Relaxed structures from a DFT study of interstitial H at the 90° Shockley partial in Ge (Fd-3m)

They can include metastable forms and reference structures, such as a clean host or a free molecule. Learned potentials proposed many of the starting structures, and made any amorphous part.

The defect in the dipole's cell (Ge576H, charge +1), relaxed in r2SCAN:
577
Lattice="19.6666 -19.7399 -0.006 21.9507 19.7399 -0.0039 0 0 16.0607" pbc="T T T"
Ge 17.19 -13.552 0.046
Ge 24.108 -13.555 0.039
Ge 19.501 -12.733 0.036
Ge 26.375 -12.684 0.028
Ge 12.456 -10.278 0.033
Ge 14.796 -9.446 -0.003
Ge 10.131 -6.039 0.049
Ge 32.081 6.052 0.04
Ge 34.414 6.957 0.046
Ge 27.413 9.461 -0.003
Ge 29.753 10.293 0.031
Ge 15.843 12.696 0.03
Ge 22.714 12.746 0.037
Ge 18.109 13.565 0.04
Ge 25.025 13.569 0.047
Ge 21.941 -16.853 0.098
Ge 17.297 -16.013 0.089
Ge 7.8 -6.943 0.055
Ge 10.119 -3.517 0.072
Ge 33.216 -3.066 0.093
Ge 5.278 -2.868 0.114
Ge 36.94 2.889 0.1
Ge 9.039 3.03 0.115
Ge 32.095 3.524 0.055
Ge 4.543 3.732 0.099
Ge 18.013 16.018 0.093
Ge 24.922 16.03 0.092
Ge 20.28 16.866 0.099
Ge 39.643 -0.411 0.184
Ge 2.589 0.426 0.198
Ge 37.294 0.431 0.243
Ge 4.942 -0.408 0.267
Ge 33.129 -0.658 0.408
Ge 9.486 0.652 0.548
H 31.535 -0.452 1.072
Ge 11.86 0.669 1.491
Ge 29.942 -0.679 1.621
Ge 16.441 -0.413 1.764
Ge 23.381 -0.405 1.828
Ge 18.8 0.415 1.828
Ge 25.736 0.433 1.772
Ge 29.776 -10.224 1.936
Ge 32.089 -7.088 1.932
Ge 25.214 -6.997 1.942
Ge 20.662 -6.162 1.942
Ge 27.516 -6.203 1.92
Ge 27.549 -3.769 1.883
Ge 20.769 -3.7 1.9
Ge 13.727 -3.628 1.898
Ge 29.874 -3.084 1.892
Ge 16.129 -2.863 1.892
Ge 23.101 -2.858 1.89
Ge 19.095 2.867 1.889
Ge 26.063 2.88 1.893
Ge 12.306 3.05 1.863
Ge 28.464 3.648 1.9
Ge 21.427 3.711 1.9
Ge 14.618 3.755 1.876
Ge 14.678 6.195 1.919
Ge 21.541 6.173 1.942
Ge 16.979 6.997 1.941
Ge 10.121 7.101 1.936
Ge 12.432 10.236 1.939
Ge 20.664 -13.561 2.05
Ge 16 -12.74 2.048
Ge 22.957 -12.732 2.04
Ge 15.972 -10.268 2.01
Ge 22.914 -10.278 1.994
Ge 18.301 -9.452 1.995
Ge 11.289 -9.42 2.042
Ge 25.205 -9.439 1.981
Ge 18.332 -6.987 1.952
Ge 11.303 -6.91 2.044
Ge 34.365 -6.26 2.043
Ge 13.662 -6.113 1.958
Ge 28.543 6.132 1.958
Ge 7.85 6.258 2.047
Ge 30.905 6.921 2.037
Ge 23.871 7 1.953
Ge 17.002 9.441 1.983
Ge 30.92 9.433 2.038
Ge 23.907 9.465 1.996
Ge 19.293 10.284 1.995
Ge 26.236 10.283 2.009
Ge 19.258 12.739 2.041
Ge 26.213 12.756 2.049
Ge 18.485 -16.846 2.104
Ge 20.776 -16.017 2.097
Ge 13.674 -13.577 2.064
Ge 6.588 -6.144 2.068
Ge 34.316 -3.831 2.117
Ge 6.508 -3.669 2.108
Ge 36.533 -2.891 2.107
Ge 8.826 -2.767 2.119
Ge 33.386 2.795 2.105
Ge 5.688 2.897 2.118
Ge 35.71 3.688 2.096
Ge 7.91 3.826 2.111
Ge 21.55 13.571 2.05
Ge 21.443 16.028 2.098
Ge 23.734 16.859 2.108
Ge 1.478 -0.417 2.2
Ge 40.748 0.431 2.188
Ge 36.198 -0.434 2.278
Ge 6.051 0.446 2.298
Ge 8.43 -0.324 2.485
Ge 33.826 0.364 2.491
Ge 12.925 -0.31 3.574
Ge 15.323 0.426 3.747
Ge 29.144 0.368 3.705
Ge 19.917 -0.419 3.842
Ge 26.784 -0.415 3.791
Ge 22.267 0.431 3.845
Ge 28.627 -9.449 3.947
Ge 28.625 -7.032 3.932
Ge 30.943 -6.336 3.931
Ge 24.108 -6.151 3.946
Ge 30.947 -3.935 3.922
Ge 17.278 -3.698 3.906
Ge 24.202 -3.693 3.905
Ge 19.637 -2.873 3.904
Ge 26.518 -2.868 3.889
Ge 12.558 -2.76 3.897
Ge 29.625 2.802 3.911
Ge 15.667 2.872 3.876
Ge 22.558 2.885 3.905
Ge 17.985 3.697 3.9
Ge 24.917 3.712 3.91
Ge 11.258 3.933 3.895
Ge 18.091 6.156 3.944
Ge 11.262 6.335 3.932
Ge 13.576 7.037 3.93
Ge 13.579 9.456 3.95
Ge 26.372 -12.691 4.043
Ge 12.454 -10.28 4.049
Ge 19.461 -10.274 4.008
Ge 26.337 -10.258 3.994
Ge 14.794 -9.447 4.013
Ge 21.773 -9.448 3.996
Ge 14.823 -6.963 3.971
Ge 21.798 -6.988 3.955
Ge 17.177 -6.164 3.955
Ge 25.027 6.178 3.956
Ge 20.401 6.995 3.955
Ge 27.38 6.978 3.971
Ge 20.435 9.456 3.997
Ge 27.413 9.462 4.012
Ge 15.872 10.26 3.997
Ge 22.745 10.285 4.009
Ge 29.754 10.291 4.046
Ge 21.938 -16.854 4.113
Ge 17.295 -16.017 4.103
Ge 17.187 -13.556 4.062
Ge 24.105 -13.559 4.054
Ge 19.499 -12.736 4.051
Ge 7.8 -6.944 4.069
Ge 10.131 -6.039 4.064
Ge 10.12 -3.517 4.086
Ge 33.165 -3.027 4.12
Ge 5.277 -2.868 4.129
Ge 36.939 2.881 4.117
Ge 9.039 3.03 4.13
Ge 32.084 3.526 4.081
Ge 4.541 3.729 4.115
Ge 32.074 6.052 4.058
Ge 34.409 6.955 4.063
Ge 15.844 12.692 4.05
Ge 22.714 12.747 4.052
Ge 18.109 13.567 4.054
Ge 25.025 13.568 4.063
Ge 18.012 16.02 4.113
Ge 24.922 16.029 4.107
Ge 20.282 16.865 4.116
Ge 39.639 -0.414 4.203
Ge 2.588 0.425 4.214
Ge 4.942 -0.408 4.282
Ge 37.287 0.423 4.275
Ge 32.702 -0.65 4.527
Ge 9.486 0.653 4.562
Ge 30.336 -0.659 5.53
Ge 11.861 0.669 5.507
Ge 16.441 -0.413 5.78
Ge 18.801 0.415 5.844
Ge 25.705 0.434 5.82
Ge 27.525 -6.189 5.934
Ge 20.766 -3.702 5.918
Ge 27.578 -3.749 5.9
Ge 13.727 -3.628 5.913
Ge 29.89 -3.041 5.893
Ge 16.13 -2.862 5.907
Ge 23.096 -2.858 5.911
Ge 23.361 -0.404 5.859
Ge 19.095 2.866 5.904
Ge 26.061 2.88 5.915
Ge 12.306 3.05 5.878
Ge 21.427 3.711 5.917
Ge 28.463 3.657 5.929
Ge 14.618 3.756 5.891
Ge 14.678 6.195 5.933
Ge 15.97 -10.27 6.025
Ge 22.916 -10.276 6.009
Ge 29.775 -10.227 5.952
Ge 18.3 -9.454 6.011
Ge 25.207 -9.435 5.997
Ge 32.088 -7.094 5.95
Ge 18.331 -6.988 5.968
Ge 25.224 -6.99 5.957
Ge 20.66 -6.163 5.959
Ge 13.662 -6.113 5.973
Ge 28.539 6.138 5.979
Ge 21.542 6.172 5.958
Ge 16.979 6.995 5.957
Ge 23.871 7.001 5.968
Ge 10.121 7.1 5.952
Ge 17.002 9.44 5.999
Ge 23.908 9.466 6.011
Ge 12.433 10.232 5.957
Ge 19.292 10.285 6.009
Ge 26.237 10.283 6.025
Ge 18.484 -16.846 6.12
Ge 20.775 -16.016 6.112
Ge 13.671 -13.584 6.079
Ge 20.664 -13.56 6.065
Ge 15.997 -12.743 6.063
Ge 22.957 -12.731 6.055
Ge 11.289 -9.419 6.057
Ge 11.303 -6.91 6.059
Ge 34.359 -6.25 6.051
Ge 6.589 -6.144 6.082
Ge 34.301 -3.818 6.115
Ge 6.509 -3.669 6.122
Ge 36.524 -2.887 6.12
Ge 8.827 -2.767 6.133
Ge 33.383 2.777 6.122
Ge 5.689 2.896 6.133
Ge 35.703 3.68 6.109
Ge 7.911 3.826 6.126
Ge 7.85 6.256 6.063
Ge 30.903 6.924 6.055
Ge 30.92 9.434 6.055
Ge 19.256 12.741 6.056
Ge 26.215 12.756 6.064
Ge 21.549 13.571 6.067
Ge 21.443 16.027 6.116
Ge 23.733 16.858 6.123
Ge 1.476 -0.418 6.214
Ge 40.746 0.431 6.205
Ge 36.158 -0.436 6.293
Ge 6.053 0.445 6.312
Ge 8.432 -0.324 6.499
Ge 33.773 0.331 6.464
Ge 12.925 -0.31 7.589
Ge 29.275 0.33 7.611
Ge 26.873 -0.415 7.771
Ge 15.322 0.427 7.762
Ge 28.629 -7.026 7.946
Ge 30.944 -6.325 7.944
Ge 30.952 -3.924 7.918
Ge 17.277 -3.698 7.922
Ge 24.213 -3.688 7.919
Ge 19.636 -2.873 7.922
Ge 26.531 -2.86 7.897
Ge 12.558 -2.76 7.912
Ge 19.91 -0.418 7.863
Ge 22.257 0.432 7.871
Ge 29.647 2.779 7.916
Ge 15.666 2.873 7.891
Ge 22.557 2.885 7.923
Ge 17.985 3.696 7.916
Ge 24.916 3.715 7.928
Ge 11.257 3.932 7.911
Ge 11.262 6.334 7.947
Ge 13.577 7.034 7.946
Ge 19.463 -10.273 8.023
Ge 26.339 -10.255 8.009
Ge 14.795 -9.446 8.028
Ge 21.774 -9.446 8.011
Ge 28.628 -9.445 7.961
Ge 14.823 -6.962 7.986
Ge 21.803 -6.986 7.97
Ge 17.176 -6.164 7.97
Ge 24.113 -6.147 7.959
Ge 18.092 6.154 7.959
Ge 25.025 6.18 7.973
Ge 20.401 6.996 7.969
Ge 27.378 6.982 7.991
Ge 13.58 9.453 7.967
Ge 20.436 9.456 8.011
Ge 27.413 9.464 8.03
Ge 15.87 10.263 8.009
Ge 22.746 10.284 8.024
Ge 21.941 -16.854 8.127
Ge 17.293 -16.017 8.118
Ge 17.187 -13.556 8.076
Ge 24.106 -13.557 8.069
Ge 19.499 -12.735 8.066
Ge 26.372 -12.689 8.058
Ge 12.456 -10.278 8.063
Ge 7.8 -6.942 8.085
Ge 10.131 -6.039 8.079
Ge 10.119 -3.517 8.102
Ge 33.171 -3.019 8.133
Ge 5.279 -2.868 8.143
Ge 36.937 2.88 8.13
Ge 9.039 3.03 8.146
Ge 32.089 3.531 8.09
Ge 4.543 3.73 8.129
Ge 32.078 6.054 8.073
Ge 34.41 6.957 8.077
Ge 29.753 10.294 8.061
Ge 15.839 12.697 8.059
Ge 22.715 12.745 8.067
Ge 18.106 13.567 8.069
Ge 25.026 13.568 8.077
Ge 18.006 16.02 8.123
Ge 24.924 16.029 8.122
Ge 20.275 16.866 8.128
Ge 39.628 -0.413 8.214
Ge 2.593 0.426 8.225
Ge 4.945 -0.408 8.295
Ge 37.271 0.42 8.275
Ge 32.719 -0.64 8.549
Ge 9.486 0.652 8.578
Ge 30.35 -0.655 9.535
Ge 11.86 0.668 9.522
Ge 16.437 -0.413 9.796
Ge 25.758 0.427 9.804
Ge 27.528 -6.183 9.948
Ge 20.772 -3.699 9.932
Ge 27.586 -3.744 9.91
Ge 13.727 -3.628 9.929
Ge 29.899 -3.035 9.896
Ge 16.128 -2.862 9.923
Ge 23.104 -2.855 9.922
Ge 23.395 -0.404 9.861
Ge 18.794 0.416 9.862
Ge 19.094 2.867 9.921
Ge 26.072 2.877 9.924
Ge 12.306 3.049 9.893
Ge 28.475 3.644 9.931
Ge 21.426 3.713 9.933
Ge 14.618 3.757 9.908
Ge 15.973 -10.268 10.039
Ge 22.918 -10.274 10.024
Ge 29.775 -10.225 9.966
Ge 18.302 -9.451 10.025
Ge 25.209 -9.432 10.011
Ge 32.089 -7.092 9.962
Ge 18.334 -6.986 9.983
Ge 25.227 -6.987 9.971
Ge 20.664 -6.161 9.973
Ge 13.662 -6.112 9.989
Ge 28.545 6.129 9.989
Ge 14.677 6.196 9.951
Ge 21.54 6.174 9.974
Ge 16.979 6.996 9.97
Ge 23.87 7.001 9.985
Ge 10.12 7.101 9.967
Ge 17.003 9.44 10.01
Ge 23.907 9.466 10.028
Ge 12.432 10.235 9.972
Ge 19.293 10.284 10.024
Ge 26.236 10.284 10.042
Ge 18.487 -16.845 10.132
Ge 20.777 -16.015 10.126
Ge 13.674 -13.58 10.093
Ge 20.666 -13.559 10.079
Ge 16 -12.74 10.077
Ge 22.959 -12.729 10.07
Ge 11.289 -9.419 10.072
Ge 11.303 -6.909 10.075
Ge 34.361 -6.25 10.065
Ge 6.588 -6.144 10.098
Ge 34.305 -3.819 10.125
Ge 6.509 -3.669 10.138
Ge 36.526 -2.887 10.134
Ge 8.827 -2.767 10.149
Ge 33.388 2.785 10.133
Ge 5.689 2.897 10.149
Ge 35.707 3.686 10.123
Ge 7.91 3.826 10.141
Ge 7.85 6.257 10.077
Ge 30.904 6.926 10.067
Ge 30.92 9.436 10.069
Ge 19.258 12.739 10.067
Ge 26.214 12.757 10.08
Ge 21.55 13.571 10.079
Ge 21.444 16.027 10.125
Ge 23.735 16.858 10.136
Ge 1.483 -0.417 10.224
Ge 40.757 0.432 10.206
Ge 36.166 -0.435 10.307
Ge 6.051 0.446 10.328
Ge 8.431 -0.324 10.515
Ge 33.785 0.341 10.476
Ge 12.923 -0.311 11.605
Ge 29.283 0.327 11.623
Ge 26.88 -0.413 11.786
Ge 15.319 0.427 11.778
Ge 30.953 -3.924 11.923
Ge 17.278 -3.697 11.936
Ge 24.217 -3.686 11.932
Ge 19.638 -2.872 11.934
Ge 26.535 -2.858 11.907
Ge 12.557 -2.76 11.928
Ge 19.919 -0.418 11.871
Ge 22.27 0.431 11.87
Ge 29.651 2.778 11.929
Ge 15.666 2.872 11.907
Ge 22.561 2.885 11.935
Ge 17.984 3.698 11.931
Ge 24.921 3.711 11.937
Ge 11.257 3.933 11.926
Ge 19.465 -10.271 12.038
Ge 26.339 -10.254 12.023
Ge 14.796 -9.445 12.042
Ge 21.776 -9.444 12.026
Ge 28.629 -9.444 11.976
Ge 14.824 -6.961 12
Ge 21.805 -6.984 11.985
Ge 28.631 -7.025 11.959
Ge 30.946 -6.325 11.958
Ge 17.178 -6.163 11.984
Ge 24.115 -6.145 11.974
Ge 18.09 6.157 11.974
Ge 25.028 6.177 11.986
Ge 11.261 6.335 11.963
Ge 13.576 7.039 11.963
Ge 20.4 6.996 11.986
Ge 27.381 6.976 12
Ge 13.578 9.458 11.983
Ge 20.435 9.456 12.027
Ge 27.414 9.461 12.043
Ge 15.872 10.258 12.022
Ge 22.745 10.286 12.039
Ge 21.939 -16.853 12.143
Ge 17.301 -16.012 12.131
Ge 17.191 -13.551 12.09
Ge 24.106 -13.557 12.084
Ge 19.503 -12.732 12.081
Ge 26.373 -12.688 12.073
Ge 12.457 -10.276 12.078
Ge 7.8 -6.943 12.101
Ge 10.131 -6.039 12.095
Ge 10.119 -3.517 12.117
Ge 33.175 -3.027 12.144
Ge 36.947 2.886 12.14
Ge 32.091 3.54 12.097
Ge 4.541 3.73 12.145
Ge 32.08 6.061 12.086
Ge 34.413 6.961 12.09
Ge 29.753 10.292 12.077
Ge 15.846 12.689 12.066
Ge 22.713 12.747 12.082
Ge 18.111 13.564 12.081
Ge 25.025 13.569 12.093
Ge 18.015 16.016 12.13
Ge 24.922 16.03 12.137
Ge 20.284 16.864 12.141
Ge 5.277 -2.868 12.159
Ge 39.659 -0.412 12.219
Ge 2.589 0.426 12.242
Ge 9.039 3.031 12.161
Ge 4.943 -0.407 12.311
Ge 37.319 0.429 12.261
Ge 32.731 -0.646 12.549
Ge 9.484 0.653 12.594
Ge 11.858 0.668 13.538
Ge 30.367 -0.655 13.551
Ge 16.442 -0.414 13.809
Ge 25.739 0.43 13.805
Ge 20.77 -3.699 13.946
Ge 27.587 -3.743 13.922
Ge 13.727 -3.628 13.944
Ge 29.9 -3.03 13.9
Ge 16.129 -2.862 13.937
Ge 23.102 -2.855 13.934
Ge 23.383 -0.403 13.873
Ge 18.801 0.415 13.872
Ge 19.095 2.867 13.934
Ge 26.071 2.877 13.939
Ge 12.305 3.049 13.909
Ge 28.476 3.645 13.942
Ge 21.427 3.711 13.945
Ge 14.617 3.756 13.922
Ge 22.919 -10.273 14.039
Ge 29.776 -10.223 13.981
Ge 18.304 -9.45 14.04
Ge 25.21 -9.432 14.026
Ge 32.088 -7.081 13.981
Ge 18.334 -6.985 13.997
Ge 25.229 -6.986 13.986
Ge 20.663 -6.161 13.987
Ge 27.53 -6.183 13.962
Ge 13.662 -6.113 14.004
Ge 28.545 6.13 14.004
Ge 14.677 6.195 13.964
Ge 21.541 6.173 13.988
Ge 16.978 6.997 13.987
Ge 23.871 7 13.997
Ge 10.121 7.102 13.982
Ge 17.001 9.441 14.028
Ge 23.907 9.466 14.041
Ge 12.431 10.242 13.99
Ge 19.292 10.285 14.04
Ge 18.485 -16.843 14.149
Ge 20.776 -16.014 14.143
Ge 13.681 -13.57 14.107
Ge 20.666 -13.558 14.095
Ge 16.006 -12.735 14.092
Ge 22.959 -12.729 14.085
Ge 15.975 -10.264 14.054
Ge 11.289 -9.419 14.087
Ge 11.303 -6.909 14.09
Ge 34.37 -6.265 14.073
Ge 6.588 -6.144 14.113
Ge 34.324 -3.839 14.12
Ge 36.542 -2.893 14.144
Ge 33.402 2.814 14.136
Ge 35.722 3.699 14.135
Ge 7.85 6.258 14.093
Ge 30.905 6.924 14.083
Ge 30.921 9.434 14.086
Ge 26.237 10.283 14.055
Ge 19.257 12.74 14.085
Ge 26.214 12.756 14.094
Ge 21.549 13.571 14.097
Ge 21.443 16.028 14.143
Ge 6.508 -3.669 14.153
Ge 8.826 -2.767 14.164
Ge 1.479 -0.416 14.244
Ge 40.751 0.433 14.23
Ge 5.689 2.897 14.164
Ge 7.91 3.827 14.156
Ge 23.733 16.859 14.153
Ge 36.247 -0.434 14.29
Ge 6.051 0.446 14.343
Ge 33.9 0.384 14.382
Ge 8.43 -0.324 14.531
Ge 12.925 -0.311 15.62
Ge 29.234 0.347 15.604
Ge 26.843 -0.416 15.794
Ge 15.323 0.426 15.792
Ge 30.949 -3.879 15.943
Ge 24.21 -3.689 15.946
Ge 19.637 -2.873 15.949
Ge 26.529 -2.866 15.92
Ge 12.557 -2.76 15.943
Ge 19.917 -0.418 15.886
Ge 22.267 0.431 15.887
Ge 29.645 2.785 15.949
Ge 15.667 2.872 15.921
Ge 22.559 2.885 15.949
Ge 17.985 3.697 15.945
Ge 11.257 3.933 15.941
Ge 26.343 -10.249 16.039
Ge 21.775 -9.446 16.041
Ge 28.635 -9.435 15.991
Ge 14.824 -6.962 16.016
Ge 21.802 -6.986 16
Ge 28.637 -7.013 15.975
Ge 30.955 -6.294 15.979
Ge 17.177 -6.163 16
Ge 24.112 -6.148 15.987
Ge 17.278 -3.697 15.951
Ge 24.918 3.713 15.95
Ge 18.091 6.155 15.989
Ge 25.026 6.178 16
Ge 11.262 6.335 15.977
Ge 13.577 7.036 15.976
Ge 20.401 6.996 16
Ge 27.38 6.977 16.015
Ge 13.58 9.455 15.996
Ge 20.435 9.456 16.042
Ge 15.871 10.262 16.041
Ge 19.464 -10.272 16.053
Ge 22.746 10.284 16.054
